Calculated properties

Q: What does DFT-HSE06 give for orthorhombic Ir5NbTa3 (Imm2) (remark: doubtful: the cells may differ in a second way, such as a distortion that only some of them made, so their differences needn't come from the stated change)?
A: The mean density of states in a window of roughly ±0.4 eV centred on EF is 0.346 states/eV per atom and the Ta4Ir5–Nb4Ir5 mixing energy (I4/mmm endmembers as reference) is -11.65 meV atom⁻¹.

Q: What does DFT-PBEsol give for a neutral Zr-on-As antisite in ZrIrAs (Imm2) (24-atom cell)?
A: The mean density of states in a window of roughly ±0.4 eV centred on EF is 0.478 states/eV per atom.